Simulation summary

Compound  Symmetry  System  Theory  Remark  Result
Pd3Ag5  Cmmm  neutral Pd-on-Ag antisite (site 3 of 3), 32-atom cell, Ag-rich  PET-MAD-S 1.6 (machine-learned potential)  -  defect formation energy 0.2 eV
(101)-oriented Zn₂La₃ surface  I4/mmm, #139  3.7 Å thick film  r2SCAN+rVV10  -  near-Fermi-level density of states (DOS, window half-width ≈ 0.2 eV) 1.421 states/eV per atom
coulsonite (V₂FeO₄)  -  Al on the Fe site, 1 out of 4  DFT (PBEsol)  -  a 8.272 Å; mean distance between the dopant and its 4 nearest neighbours 1.793 Å; lattice volume change on a per-atom basis -0.623 %
Mo₇Nb  R-3m, #166  Ta on the Nb site, 1 out of 4  r2SCAN meta-GGA  -  ΔE_sub -0.1 eV
K₂CsAsO₄  I-42m, #121  -  r2SCAN+D3(BJ)  -  E_form -1.9 eV atom⁻¹
Hf2TiCrC4  C2/m  -  DFT (PBEsol)  -  a 10.23 Å; b 3.137 Å; lattice parameter c 5.385 Å; ρ 9.847 g/cm^3; mean distance to the closest neighbouring atom 2.161 Å; ∠(a, c) of the conventional cell 99.77 °
Al₂IrLa  R3m, #160  -  MACE-MPA-0 (machine-learned potential)  -  lowest q = 0 optical phonon frequency ν_opt (minus sign if imaginary) 78.88 1/cm
Sn₃ZrS₄Se₄  C2/m, #12  -  MACE-MPA-0 (machine-learned potential)  -  E_form -0.6 eV atom⁻¹
Tl₂RbCs₃Cl₁₀  Pmm2, #25  -  optB88-vdW  doubtful: it includes the strain energy of another functional's geometry  formation energy referenced to the I4mm phases of Cs₂TlCl₅ and Rb₂TlCl₅ 0.820 meV per atom
Rh2AgSn2  -  (100) film, about 11 Å thick (on the ordered crystal's own axes), with Pd for the outermost Rh  DFT (PBEsol)  -  calculated band gap 0.0 eV
Ag2Nb3Se6Te  Amm2  (010) surface, 5.1 Å film  optB88-vdW  -  near-Fermi-level density of states (DOS, window half-width ≈ 0.2 eV) 0.476 states/eV per atom
TaSiP  P4/nmm, #129  -  DFT (PBEsol)  -  volume 15 Å^3/atom
2H-NbS₂  P6₃/mmc, #194  -  rev-vdW-DF2  -  near-Fermi-level density of states (DOS, window half-width ≈ 0.4 eV) 0.715 states/eV per atom
PbSn3Te4  Cmmm  neutral Te-on-Sn antisite (site 2 of 2), 32-atom cell, from the pure elements  optB86b-vdW  doubtful: it includes the strain energy of another functional's geometry  defect formation energy 1.4 eV
Nb₄BaO₆  Cmmm, #65  C on the O site (4-fold site), 1 out of 18  r2SCAN meta-GGA  -  a 5.946 Å; b 5.942 Å; lattice parameter c 8.208 Å; mean distance between the dopant and its 4 nearest neighbours 2.074 Å; lattice volume change on a per-atom basis 0.426 %
ZrCaP₂  -  slab model of the (11-20) surface, thickness: approx. 9 Å, indexing: ordered cell, substitution: Cd for outermost Ca  HSE06 hybrid DFT  -  calculated band gap 0.3 eV
(100)-oriented PtCaH₄ surface  Immm, #71  3.9 Å thick film  DFT-LDA  -  ionization energy 6.2 eV
AuCuSeS3  P21/m  (001) surface, 15.3 Å film  r2SCAN+rVV10  -  electron affinity χ 4.6 eV
(11-20)-oriented Ga₄NP₃ surface  P3m1, #156  3.7 Å thick film  r2SCAN meta-GGA  -  electron affinity χ 3.3 eV
Li2CuAgO4  Pmm2  -  rSCAN  doubtful: it includes the strain energy of another functional's geometry  formation energy referenced to the Pmmm phases of Cu₃AgO₄ and Li₃AgO₄ -51.31 meV per atom
TiZr₃Sb₂As₂  P3m1, #156  Ta on the Zr site (site 2 of 3), 1 out of 12  r2SCAN+SOC  doubtful: it includes the strain energy of another functional's geometry  ΔE_sub 2.1 eV
CuAsF₅  C2/c, #15  2D sheet, 2L  r2SCAN+D3(BJ)  not the ground state; doubtful  effective mass of electrons 1.56 m₀
Cr4Al  -  (110) film, about 9 Å thick ({310} on the underlying cubic axes), with Mo for the outermost Cr  r2SCAN meta-GGA  -  work function Φ 3.6 eV
HfTi6Sn4  R-3m  (10-11) surface, 9.5 Å film  PET-OMat-S (machine-learned potential)  -  surface energy 1.5 J/m²